Q: What does r²SCAN+rVV10 give for t-phase HfO2 (space group P42/nmc) with 3.12 cation% Ce (fully relaxed, single Hf31CeO64 SQS)?
A: The effective coordination number of Ce is 7.6, the mean bond length around Ce is 2.287 Å, the effective coordination number of Hf is 6.6, the mean bond length around Hf is 2.141 Å, the effective coordination number of O is 3.3 and the mean bond length around O is 2.145 Å.

Q: What does r²SCAN+rVV10 give for antipolar orthorhombic (Pbca) ZrO2 doped with 6.25 cat.% Ce (epitaxially strained to the (001) plane of the polar phase at -2% biaxial strain, in its own lowest-energy orientation, single Zr30Ce2O64 SQS)?
A: The effective coordination number of Ce is 6.8, the mean bond length around Ce is 2.265 Å, the effective coordination number of Zr is 6.8, the mean bond length around Zr is 2.152 Å, the effective coordination number of O is 3.4 and the mean bond length around O is 2.155 Å.

Q: What does r²SCAN+rVV10 give for Ce-alloyed polar Pca2₁ HfO2 with Ce on 37.5% of cation sites (fully relaxed, single Hf20Ce12O64 SQS) (remark: the polar phase is strongly distorted)?
A: The effective coordination number of Ce is 6.9, the mean bond length around Ce is 2.287 Å, the effective coordination number of Hf is 6.6, the mean bond length around Hf is 2.144 Å, the effective coordination number of O is 3.3 and the mean bond length around O is 2.185 Å.

Task: estimate the r²SCAN+rVV10 result for t-phase Hf0.5Zr0.5O2 (space group P42/nmc) with 6.25 cation% Ce (epitaxially strained to the (001) plane of the polar phase at -1% biaxial strain, in its own lowest-energy orientation, single Hf15Zr15Ce2O64 SQS).
Answer: effective coordination number of Ce 7.6, mean bond length around Ce 2.285 Å, effective coordination number of Hf 6.6, mean bond length around Hf 2.135 Å, effective coordination number of Zr 6.8 and mean bond length around Zr 2.153 Å

Q: What does r²SCAN+rVV10 give for Ce-doped m-HfO2 (P21/c), 12.5 cat% Ce (epitaxially strained to the (001) plane of the polar phase at +2% biaxial strain, in its own lowest-energy orientation, single Hf28Ce4O64 SQS)?
A: The effective coordination number of Ce is 6.6, the mean bond length around Ce is 2.251 Å, the effective coordination number of Hf is 6.7, the mean bond length around Hf is 2.130 Å, the effective coordination number of O is 3.4 and the mean bond length around O is 2.143 Å.

Task: estimate the r²SCAN+rVV10 result for Ce-doped m-ZrO2 (P21/c), 3.12 cat% Ce (fully relaxed, single Zr31CeO64 SQS).
Answer: effective coordination number of Ce 6.7, mean bond length around Ce 2.251 Å, effective coordination number of Zr 6.7, mean bond length around Zr 2.144 Å, effective coordination number of O 3.4 and mean bond length around O 2.147 Å

Task: estimate the r²SCAN+rVV10 result for tetragonal (P42/nmc) HfO2 with Ce on 18.8% of the cation sites (stress-free, one quasi-random Hf26Ce6O64 cell) (remark: the tetragonal cell is distorted, and is tetragonal only on average).
Answer: effective coordination number of Ce 7.6, mean bond length around Ce 2.311 Å, effective coordination number of Hf 6.6, mean bond length around Hf 2.135 Å, effective coordination number of O 3.4 and mean bond length around O 2.161 Å

Task: estimate the r²SCAN+rVV10 result for t-phase HfO2 (space group P42/nmc) with 6.25 cation% Ce (fully relaxed, single Hf30Ce2O64 SQS).
Answer: effective coordination number of Ce 7.6, mean bond length around Ce 2.290 Å, effective coordination number of Hf 6.6, mean bond length around Hf 2.142 Å, effective coordination number of O 3.3 and mean bond length around O 2.150 Å

Task: estimate the r²SCAN+rVV10 result for monoclinic (P21/c) ZrO2 in which Ce takes 12.5% of the metal sites by successively filling neighbouring metal planes normal to the a axis of the polar structure (unstrained Zr28Ce4O64 supercell).
Answer: effective coordination number of Ce 6.7, mean bond length around Ce 2.257 Å, effective coordination number of Zr 6.7, mean bond length around Zr 2.148 Å, effective coordination number of O 3.4 and mean bond length around O 2.159 Å

Task: estimate the r²SCAN+rVV10 result for the perovskite phase of BaCeO3 (SG Pnma, stress = 0) (remark: not checked against measurements).
Answer: effective coordination number of Ce 6, Δr_max(Ce) from the ideal site 0.00 Å and Δr_max(O) from the ideal site 0.51 Å

Task: estimate the r²SCAN+rVV10 result for antipolar orthorhombic (Pbca) Hf0.25Zr0.75O2 with Ce on 6.25% of the cation sites (stress-free, one quasi-random Zr23Hf7Ce2O64 cell).
Answer: effective coordination number of Ce 6.8, mean bond length around Ce 2.264 Å, effective coordination number of Zr 6.8, mean bond length around Zr 2.151 Å, effective coordination number of Hf 6.9 and mean bond length around Hf 2.139 Å

Task: estimate the r²SCAN+rVV10 result for Ce-alloyed polar Pca2₁ HfO2 with Ce on 25% of cation sites (fully relaxed, single Hf24Ce8O64 SQS).
Answer: effective coordination number of Ce 6.8, mean bond length around Ce 2.274 Å, effective coordination number of Hf 6.7, mean bond length around Hf 2.140 Å, effective coordination number of O 3.3 and mean bond length around O 2.164 Å

Task: estimate the r²SCAN+rVV10 result for Ce-doped m-Hf0.5Zr0.5O2 (P21/c), 12.5 cat% Ce (epitaxially strained to the (001) plane of the polar phase at +2% biaxial strain, in its own lowest-energy orientation, single Hf14Zr14Ce4O64 SQS).
Answer: effective coordination number of Ce 6.6, mean bond length around Ce 2.255 Å, effective coordination number of Hf 6.6, mean bond length around Hf 2.131 Å, effective coordination number of Zr 6.7 and mean bond length around Zr 2.144 Å

Task: estimate the r²SCAN+rVV10 result for polar orthorhombic (Pca21) Hf0.5Zr0.5O2 with Y on 12.5% of the cation sites, Ce on 6.25% of the cation sites and compensating vacancies on 3.12% of the O sites (stress-free, one quasi-random Hf13Zr13Y4Ce2O62 cell) (remark: the polar phase is strongly distorted; a more distorted form of the stress-free polar phase is lower).
Answer: effective coordination number of Ce 7.1, mean bond length around Ce 2.294 Å, effective coordination number of O 3.4 and mean bond length around O 2.158 Å

Task: estimate the r²SCAN+rVV10 result for t-phase HfO2 (space group P42/nmc) with 6.25 cation% Ce (epitaxially strained to the (111) plane of the polar phase at +2% biaxial strain, in its own lowest-energy orientation, single Hf30Ce2O64 SQS) (remark: the tetragonal cell is distorted, and is tetragonal only on average).
Answer: effective coordination number of Ce 7.2, mean bond length around Ce 2.288 Å, effective coordination number of Hf 6.4, mean bond length around Hf 2.128 Å, effective coordination number of O 3.3 and mean bond length around O 2.137 Å

Task: estimate the r²SCAN+rVV10 result for Ce-alloyed polar Pca2₁ Hf0.5Zr0.5O2 with Ce on 3.12% of cation sites (fully relaxed, single Zr16Hf15CeO64 SQS).
Answer: effective coordination number of Ce 6.7, mean bond length around Ce 2.259 Å, effective coordination number of Hf 6.8, mean bond length around Hf 2.135 Å, effective coordination number of Zr 6.8 and mean bond length around Zr 2.146 Å

Q: What does r²SCAN+rVV10 give for non-polar orthorhombic (Pbcn) HfO2 with Ce on 9.38% of the cation sites (stress-free, one quasi-random Hf29Ce3O64 cell)?
A: The effective coordination number of Ce is 6.0, the mean bond length around Ce is 2.246 Å, the effective coordination number of Hf is 5.8, the mean bond length around Hf is 2.083 Å, the effective coordination number of O is 2.9 and the mean bond length around O is 2.092 Å.

Q: What does r²SCAN+rVV10 give for Pbcn-phase HfO2 with Ce substituting 12.5% of the cations (fully relaxed, single Hf28Ce4O64 SQS)?
A: The effective coordination number of Ce is 6.0, the mean bond length around Ce is 2.249 Å, the effective coordination number of Hf is 5.8, the mean bond length around Hf is 2.084 Å, the effective coordination number of O is 2.9 and the mean bond length around O is 2.097 Å.